Calculations on KTlAg₂Se₂ [P2₁/m] with PBEsol yield a magnetization M of 0.00 μ_B/atom.